We ran r2SCAN with HSE06 band edges on Re<sub>Al</sub> in luzonite Ga<sub>3</sub>AlAs<sub>4</sub> (#215) (an ordered alloy, with the pure elements as reservoirs) (remark: not checked against measurements) and found that its formation energy with Fermi level in mid gap is 3.44 eV and its most stable charge with Fermi level in mid gap is 0.00 e.
We ran HSE06 hybrid DFT on Gd on Ga's site in GaAlSb2 (P-4m2) (an ordered alloy, with the pure elements as reservoirs) (remark: the guest's 4f shell is frozen; not checked against measurements) and found that its formation energy with Fermi level in mid gap is -0.04 eV, its most stable charge with Fermi level in mid gap is 0.00 e and its formation energy with Fermi level at valence band top (charge 0) is -0.04 eV.
We ran HSE06 hybrid DFT on Er<sub>W</sub> in 2H-tungsten(IV) sulfide (with the pure elements as reservoirs) (remark: a hybrid suits this metal reservoir poorly; the guest's 4f shell is frozen; not checked against measurements) and found that its formation energy with Fermi level in mid gap is 0.19 eV.
We ran HSE06 hybrid DFT on Re<sub>As</sub> in α-diarsenic triselenide (on the 4e site with 3 Se neighbours at a mean 2.43 Å, with the pure elements as reservoirs) (remark: a lower state may be missing; a hybrid suits this metal reservoir poorly; not checked against measurements) and found that its formation energy with Fermi level in mid gap is 1.96 eV, its most stable charge with Fermi level in mid gap is 0.00 e, its formation energy with Fermi level at valence band top (charge +2) is 0.96 eV, its formation energy with Fermi level at valence band top (charge +1) is 1.20 eV, its formation energy with Fermi level at valence band top (charge 0) is 1.96 eV and its formation energy with Fermi level at valence band top (charge -1) is 3.27 eV.
When Mn<sub>Zr</sub> in hafnium zirconate (#4) (an ordered alloy, with the pure elements as reservoirs) is calculated with HSE06 hybrid DFT (remark: a hybrid suits this metal reservoir poorly; not checked against measurements), the formation energy with Fermi level in mid gap is 5.36 eV, the most stable charge with Fermi level in mid gap is -2 e, the formation energy with Fermi level at valence band top (charge +2) is 5.48 eV, the formation energy with Fermi level at valence band top (charge +1) is 5.74 eV, the formation energy with Fermi level at valence band top (charge 0) is 6.61 eV and the formation energy with Fermi level at valence band top (charge -1) is 8.40 eV.
When Zn<sub>i</sub> in normal spinel magnesium aluminium oxide (with the pure elements as reservoirs) is calculated with HSE06 hybrid DFT (remark: a lower state may be missing; not checked against measurements), the formation energy with Fermi level in mid gap is 3.91 eV, the most stable charge with Fermi level in mid gap is 2 e, the formation energy with Fermi level at valence band top (charge +2) is -3.27 eV, the formation energy with Fermi level at valence band top (charge 0) is 8.89 eV and the formation energy with Fermi level at valence band top (charge -2) is 22.80 eV.
When interstitial Na in rhombohedral Bi2Se3 (R-3m) (with the pure elements as reservoirs) is calculated with HSE06 hybrid DFT (remark: a lower state may be missing; not checked against measurements), the formation energy with Fermi level in mid gap is -1.56 eV, the most stable charge with Fermi level in mid gap is 1 e and the formation energy with Fermi level at valence band top (charge +1) is -1.98 eV.
When Pb<sub>Bi</sub> in BiSbTe<sub>3</sub> (#10) (an ordered alloy, with the pure elements as reservoirs) is calculated with HSE06 hybrid DFT (remark: an unsure finite-size correction; not checked against measurements), the formation energy with Fermi level in mid gap is -0.31 eV, the most stable charge with Fermi level in mid gap is -1 e and the formation energy with Fermi level at valence band top (charge -1) is 0.01 eV.
We ran HSE06 hybrid DFT on Li<sub>i</sub> in ScAl<sub>7</sub>N<sub>8</sub> (#8) (an ordered alloy, with the pure elements as reservoirs) (remark: a lower state may be missing; not checked against measurements) and found that its formation energy with Fermi level in mid gap is 0.58 eV, its most stable charge with Fermi level in mid gap is 1 e, its formation energy with Fermi level at valence band top (charge +1) is -2.10 eV and its formation energy with Fermi level at valence band top (charge 0) is 3.02 eV.
We ran rev-vdW-DF2 with HSE06 band edges on Y<sub>Sb</sub> in stibnite (diantimony trisulfide) (on the 4c site with 5 S neighbours at a mean 2.70 Å, with the pure elements as reservoirs) (remark: a lower state may be missing; not checked against measurements) and found that its formation energy with Fermi level in mid gap is -4.44 eV and its most stable charge with Fermi level in mid gap is 0.00 e.
We ran r2SCAN+rVV10 with HSE06 band edges on interstitial Au in Ge4Se3S (P-1) (an ordered alloy, with the pure elements as reservoirs) (remark: a lower state may be missing; not checked against measurements) and found that its formation energy with Fermi level in mid gap is 1.35 eV and its most stable charge with Fermi level in mid gap is 1 e.
We ran rev-vdW-DF2 with HSE06 band edges on Au on Ti's site in cubic SrTiO3 (Pm-3m) (with the pure elements as reservoirs) (remark: not checked against measurements) and found that its formation energy with Fermi level in mid gap is 10.76 eV and its most stable charge with Fermi level in mid gap is 1 e.
We ran rev-vdW-DF2 with HSE06 band edges on K<sub>Y</sub> in yttrium aluminum garnet (Y<sub>3</sub>Al<sub>5</sub>O<sub>12</sub>) (with the pure elements as reservoirs) (remark: not checked against measurements) and found that its formation energy with Fermi level in mid gap is 7.10 eV and its most stable charge with Fermi level in mid gap is -2 e.
When Mo<sub>Ba</sub> in rhombohedral barium metatitanate (with the pure elements as reservoirs) is calculated with rev-vdW-DF2 with HSE06 band edges (remark: not checked against measurements), the formation energy with Fermi level in mid gap is 4.46 eV and the most stable charge with Fermi level in mid gap is 4 e.
When Cr on Al's site in InAl3As4 (P-43m) (an ordered alloy, with the pure elements as reservoirs) is calculated with HSE06 hybrid DFT (remark: a hybrid suits this metal reservoir poorly; not checked against measurements), the formation energy with Fermi level in mid gap is 1.53 eV, the most stable charge with Fermi level in mid gap is -1 e, the formation energy with Fermi level at valence band top (charge +1) is 1.57 eV, the formation energy with Fermi level at valence band top (charge 0) is 1.65 eV, the formation energy with Fermi level at valence band top (charge -1) is 2.60 eV and the formation energy with Fermi level at valence band top (charge -2) is 4.62 eV.
We ran HSE06 hybrid DFT on W<sub>i</sub> in alpha-diantimony tritelluride (with the pure elements as reservoirs) (remark: an unsure finite-size correction; a lower state may be missing; a hybrid suits this metal reservoir poorly; not checked against measurements) and found that its formation energy with Fermi level in mid gap is 2.72 eV, its most stable charge with Fermi level in mid gap is 0.00 e, its formation energy with Fermi level at valence band top (charge +2) is 2.45 eV and its formation energy with Fermi level at valence band top (charge 0) is 2.72 eV.